Computed values

- W_Sc substitutional defect at the Σ3 (112)[1-10] symmetric tilt GB in Al3Sc (L1_2), one solute atom per 1.64 nm²: PBEsol (remark: not checked against measurements) segregation energy from a substitutional site in bulk Al3Sc (negative if bound) (most stable site) -1.17 eV
- Ru replacing Sc at the coincidence interface between Al3Sc(111) and Ti(0001), substituting for Sc 1.3 Å from the interface plane, one solute atom per 0.87 nm², matched at 1:4 surface cells, rotated by 0°, Ti strained by -1.6% and -1.6%: r²SCAN (remark: not checked against measurements; an idealized interface, with no sites tried inside the Ti) segregation energy from a substitutional site in bulk Al3Sc (negative if bound) -1.51 eV
- Mo replacing Al at the coincidence interface between Al3Sc(111) and Ru(0001), one solute atom per 0.87 nm², matched at 3:13 surface cells, rotated by 16.1°, Ru strained by 2.7% and 2.7%: RPBE (remark: not checked against measurements; an idealized interface, with no sites tried inside the Ru) segregation energy from a substitutional site in bulk Al3Sc (negative if bound) (most stable site) -0.11 eV
- Ni substituting for Al at the coincidence interface of Al3Sc(111) with O-terminated α-quartz SiO2(0001), one solute atom per 0.87 nm², matched at 3:4 surface cells, rotated by 30°, SiO2 strained by 1.7% and 1.7%: r²SCAN (remark: not checked against measurements; an idealized interface, with no sites tried inside the SiO2; the partner has distorted; a lower structure may exist; the solute relaxes over 1 Å off that site) segregation energy from a substitutional site in bulk Al3Sc (negative if bound) (most stable site) -1.32 eV
- titanium substituting for aluminum at the coincidence interface of Al3Sc(111) with N-terminated wurtzite-type AlN(000-1), one solute atom per 1.16 nm², matched at 4:13 surface cells, rotated by 13.9°, AlN strained by 3.2% and 3.2%: r²SCAN (remark: not checked against measurements; an idealized interface, with no sites tried inside the AlN) segregation energy from a substitutional site in bulk Al3Sc (negative if bound) (most stable site) -1.07 eV